a mean-field microkinetic model on RPBE//rev-vdW-DF2 (worse than guessing on published processes) run on thermal ALD of Ru on Ru(0001) from RuCp2, then chd, doses: 10 Pa for 2 s then 100 Pa for 10 s, with 5 s purges, chd: 1,3-cyclohexadiene (remark: this model missed its lab check; the model has no sink for the precursor's carbon, so any that stays limits growth; no growth of Ru; that may be false, as this functional puts deposition too far uphill) finished: net growth per cycle (GPC) of Ru at 100 °C = 0.00 atoms/nm²